Simulation summary

| Formula | Case | Theory | Remark | Infrared intensity (per cell, field normal to the surface) [km/mol] |
|---|---|---|---|---|
| β-Si3N4(0001) surface terminated with 6.0 NH2 and 6.0 NH per nm² | band of the antisymmetric N-H stretch of hydrogen-bonded NH2 bonded to Si (one mode per cell) at the reacting site before the step N-MoF5* + NH3 → N-MoF4(NH2)* + HF (earlier: MoF6 binds at N-H and loses F as HF; one surface proton had also moved), in-plane cell area of 1.5 nm² | r2SCAN+rVV10 | not checked against measurements | 10 |
| bare Ir(111) | band of the skeletal bend at Si bonded to three F and Ir (mixed with the Ir-Si stretch of Si bonded to three F and Ir; the higher in wavenumber of 2 such; one mode per cell) at the reacting site before the step F* + SiF3* → SiF4 (earlier: SiF4 dissociates at its bond to F), 1.0 nm² cell | DFT-PBEsol | not checked against measurements | 52 |
| clean 2×1-reconstructed Si(001) surface | band of the Si-O stretch of OH bonded to Si (mixed with the motion of the slab's own bonds; bend of OH bonded to Si; one mode per cell) at the reacting site after the step H2O(g) → OH* + H* (at the two atoms of one dimer (bare Si and bare Si)), in-plane cell area of 2.4 nm² | rev-vdW-DF2 | not checked against measurements; the product may have lower forms | 5.6 |
| amorphous SiO2 surface with 4.1 OH groups per nm² | band of the Hf-O stretch of OH bonded to Hf (one mode per cell) at the reacting site after the step (O)2HfCl2* + H2O → (O)2HfCl(OH)* + HCl (earlier: HfCl4 binds at O-H and loses Cl as HCl, then the grafted group loses Cl as HCl to another O-H), in-plane cell area of 1.5 nm² | HSE06-D3(BJ) | not checked against measurements; one small patch, and a learned potential made the glass; the product may have lower forms; less sure, as it couples to atoms that were held | 140 |